First-principles data

- MgHg2Zn5Se8 (No. 156), at the lattice parameters of MgHg2Zn5S8: M06-2X theoretical smallest direct gap 4.210 eV
- CsNO2 (No. 8): hybrid DFT (HSE06) theoretical smallest direct gap 4.751 eV
- Li2MgHgAs2 (No. 115): hybrid DFT (HSE06) theoretical smallest direct gap 0.793 eV
- La2NbAsO8 (I-4m2), -1% biaxial strain in the (100) plane: AM05 theoretical smallest direct gap 4.443 eV
- YAgSe2 (No. 19): DFT (r2SCAN) theoretical smallest direct gap 1.576 eV
- In7AlP8 (No. 160): hybrid DFT (HSE06) theoretical smallest direct gap 1.573 eV
- chalcopyrite CdSiAs2: SCAN+rVV10 theoretical smallest direct gap 1.052 eV [experiment: band gap 1.55 eV (chalcopyrite, 298 K, direct)]
- Li2ZnPbO4 (No. 121), at the lattice parameters of Li2CdPbO4: DFT (PBEsol) theoretical smallest direct gap 0.218 eV
- RbKAuAs (No. 11): DFT (PBEsol) theoretical smallest direct gap 0.893 eV
- Mg3Cd3Se2Te4 (No. 156), +1% (0001) biaxial strain, out-of-plane dimension fixed: RS-DDH theoretical smallest direct gap 1.954 eV
- KGaSnS4 (No. 82), (001) in-plane biaxial strain of -0.75%: CAM-B3LYP theoretical smallest direct gap 6.270 eV [experiment: unstrained KGaSnS4 (cubic, Pa-3): band gap 2.1 eV]
- BaAs (No. 189): optB86b-vdW theoretical smallest direct gap 0.427 eV